Simulation summary

- ZrSi6C3Ge4 (space group Imm2): PET-OMAD-S (machine-learned potential) (remark: without LO-TO splitting) highest optical phonon frequency at Γ 732 cm-1